[r2SCAN+rVV10//rev-vdW-DF2] surface dissociation step Si2(ad) → 2 Si(ad) on ruthenium(0001) (remark: not checked against measurements; an adsorbate's atoms are at most weakly bonded to each other): reaction energy with each species adsorbed separately = -0.22 eV